Formula & Space group & Case & Method & Remark & Result \\
\hline
CrRu3 & P63/mmc & (10-10) surface, 11.5 Å film & MACE-MPA-0 (machine-learned potential) & - & E_surf 2.4 J m-2 \\
Bi2SO6 & C2/c, No. 15 & hydrogen substituting for oxygen (site 1 of 3), x_H = 2.78% & LDA & - & total magnetization of the cell 1 μ_B; max. atomic spin moment m_s 0.463 μ_B \\
Cd6STe5 & C222, No. 21 & neutral vacancy on the cadmium sublattice (next to 4 Te), pure-element reservoirs, 24-atom supercell & MACE-MPA-0 (machine-learned potential) & - & formation enthalpy 1.5 eV \\
Al4CuNi4Pt(0 1 0) & Amm2, No. 38 & slab thickness = 5.7 Å & PBEsol & - & density of states within about 0.2 eV of the Fermi energy 0.594 states/eV per atom \\
RaMn2O3 & C2/m & - & r2SCAN0 & - & theoretical largest energy gap near the Fermi level 3.753 eV; theoretical HOMO-LUMO energy gap ΔE_HL 3.753 eV; max. atomic spin moment m_s 4.298 μ_B \\
Mg2TeCl2 & R-3m & Sb substituting for Te, 1 in 7 & rVV10 & - & ΔE_sub 1.6 eV \\
BiInAg2Sn & P3m1, No. 156 & - & r²SCAN & - & volume per atom 26 Å³ per atom \\
ZnPt4SrSb & P-1, No. 2 & neutral vacancy on the platinum sublattice (site 3 of 4), pure-element reservoirs, 42-atom supercell & HSE06 & doubtful: it includes the strain energy of another functional's geometry & formation enthalpy 2.4 eV \\
Sn2PdAg3Zr2 & Pn-3m, No. 224 & - & r²SCAN & doubtful: the cell and its end members may not have kept one structure & formation energy referenced to the Fm-3m phases of ZrPd2Sn and ZrAg2Sn -7.275 meV/atom \\
CuAg3(0 0 1) & P4/nmm, No. 129 & slab thickness = 15.3 Å & vdW-DF-C09 & - & density of states within about 0.2 eV of the Fermi energy 0.278 states/eV per atom \\
Hf3ZrP3O & Imma & - & MACE-MPA-0 (machine-learned potential) & doubtful: the cell and its end members may not have kept one structure & formation energy referenced to the Cmmm phases of Zr4P3O and Hf4P3O -7.946 meV/atom \\
TaZrSi(0 0 1) & I4/mmm, No. 139 & slab thickness = 14.6 Å & HSE03 & - & workfunction 3.1 eV \\
AuMg2Ba(11-20) & R3m, No. 160 & slab thickness = 9.6 Å & HISS & - & density of states within about 0.2 eV of the Fermi energy 0.662 states/eV per atom \\
Ta4Nb2V & P21/m & - & PET-OMat-S (machine-learned potential) & - & Voigt–Reuss–Hill shear modulus 22.97 GPa; isotropic Young's modulus in the Voigt–Reuss–Hill (VRH) scheme 66.05 GPa; highest Gamma-point phonon wavenumber of the calculated cell 194.6 cm-1; formation energy referenced to the R-3m phases of Ta4Nb3 and Ta4V3 15.41 meV/atom; isotropic Poisson ratio (VRH) 0.438; polycrystalline longitudinal sound velocity 4.013 km s⁻¹ \\
Cu3Ag2Cd & Cmmm & - & r²SCAN & - & density of states within about 0.4 eV of the Fermi energy 0.274 states/eV per atom \\
Pd6Y2B & Fm-3m, No. 225 & zinc substituting for palladium, site fraction 1/24 & r²SCAN & - & cell length a 8.360 Å; ⟨d_NN⟩ at the dopant site 2.211 Å; volumetric strain based on volume per atom 0.256 % \\